Computed values

Crystal & Symmetry & System & Method & Typical nearest-neighbor distance d(Ag–Ag) [angstrom] & Typical nearest-neighbor distance from Ag to Cu [angstrom] & Typical nearest-neighbor distance d(Cu–Cu) [angstrom] \\
\hline
Cu & Fm3̄m & randomly distributed Ag_Cu substitutional defects, 5.8 per 100 lattice sites & PBEsol & 3.26 & 2.56 & 2.49 \\